We ran r2SCAN+U on triclinic K₇Ba₅Cu₇O₁₂ (#2) and found that its magnetization M is 0.00 μB per atom.
We ran r2SCAN, Reuss's bound at 300 K on monoclinic Be₂GeO₄ (#7) and found that its Reuss bulk modulus KR at 300 K (r2SCAN) is 127.6 GPa.
We ran r2SCAN on the trigonal Cu₁₅Zn₈GeS₂₄ (112̄0) surface (#156) and found that its electron work function is 5.79 eV.
When HfVSi (P4/nmm) is calculated with r2SCAN, the B0 is 171 GPa.
We ran r2SCAN on tetragonal La₂NiSe₂S₂ (#139) and found that its calculated density is 5.82 g/cm3, its signed distance to the hull of all other phases (positive above) is 10 meV per atom and its cohesive energy per atom is 5.21 eV/atom.
We ran DD-r2SCANH with spin-orbit coupling on Na2SnGeI3Br3 (R3) and found that its DD-r2SCANH minimum direct gap minus fundamental gap is 0.02 eV.
When In3S4 (Fd-3m) is calculated with r2SCAN, the E_f is -0.68 eV/atom.
When hexagonal Y₃N₂Te (#194) is calculated with r2SCAN, the rigidity modulus is 81 GPa and the Young's modulus of elasticity is 198 GPa.